[r2SCAN] Zr4Mo4Si3Ge (Pm): mean bond length at the Si site for 9-fold coordination = 2.701 Å, mean bond length at the Ge site for 9-fold coordination = 2.733 Å